r2SCAN run on InScO3 in R-3, rhombohedral finished: ε∞ (r2SCAN) = 4.32
r2SCAN run on Al5As3Se3 in Pmm2 finished: ε∞ (r2SCAN) = 6.65
r2SCAN run on AlCdSbTe in Pca21, orthorhombic finished: ε∞ (r2SCAN) = 8.71
r2SCAN run on Al7BN8 in Cm, monoclinic finished: ε∞ (r2SCAN) = 4.34